First-principles data

r2SCAN predicts that Co3Ni2Si10 (I4/mmm) has an a-axis length of 3.765 Å and a c-axis lattice parameter of 26.70 Å.

PBEsol gives Ba4LaO12Sn3 (Im-3m) an a-axis length of 8.503 Å.

r2SCAN predicts that Al4AsGa4Sb7 (Cm) has an a-axis length of 14.29 Å, a unit cell dimension b of 4.318 Å and a c-axis lattice parameter of 14.92 Å.

r2SCAN gives S at the As position (site 1 of 2) in Al3AsPSb (P3m1) (1/8 substitution) an a-axis length of 4.081 Å, a c-axis lattice parameter of 19.95 Å, a mean distance between the dopant and its 4 nearest neighbours of 2.484 Å and a per-atom volume change ΔV/V0 of -0.609 %.